DFT results

According to PBEsol on HSE06 geometries, the fluorine-hafnium pair (F(O)–Hf(Al)) in corundum (aluminum oxide) (charge -1, spin 1/2, about C1 symmetry, nucleus: Al with 1 F at 1.76 Å and 5 O at 1.93 to 2.01 Å, 3.01 Å from the atom with the most spin) (remark: the isotropic part lacks core polarization) has a ²⁷Al isotropic hyperfine coupling constant of 75.2 MHz and an axial part b of the aluminum-27 hyperfine interaction (A∥ = A_iso + 2b) of 5.96 MHz.